Simulation summary

formula, case, theory, result
"chlorinated rutile TiO2(110), with 2.6 terminal Cl and 2.6 bridging Cl per nm²", "recoil ejection of Cl from the surface, outermost Cl coordinated to 1 Ti of the surface, one run after a 4.646 eV kick straight out along the normal, lateral cell area 1.15 nm², 0 K", r2SCAN molecular dynamics, perpendicular kinetic energy E⊥ of Cl at 10.49 fs 3.72 eV; perpendicular kinetic energy E⊥ of Cl at 23.58 fs 2.42 eV; perpendicular kinetic energy E⊥ of Cl at 40.05 fs 1.47 eV; perpendicular kinetic energy E⊥ of Cl at 58.05 fs 0.94 eV; perpendicular kinetic energy E⊥ of Cl at 82.05 fs 0.65 eV
Si0.5Ge0.5(100)-(2 × 1) with singly H-capped dimer atoms and 4.9 × 10¹⁴ cm⁻² of H replaced by Cl, "recoil ejection of Cl from the surface, outermost Cl coordinated to 1 Ge of the surface, one run after a 3.997 eV kick straight out along the normal, lateral cell area 1.22 nm², 0 K", r2SCAN molecular dynamics, perpendicular kinetic energy E⊥ of Cl at 13.2 fs 3.01 eV; perpendicular kinetic energy E⊥ of Cl at 26.4 fs 2.00 eV; perpendicular kinetic energy E⊥ of Cl at 41.8 fs 1.26 eV; perpendicular kinetic energy E⊥ of Cl at 63.8 fs 0.76 eV; perpendicular kinetic energy E⊥ of Cl at 90.2 fs 0.51 eV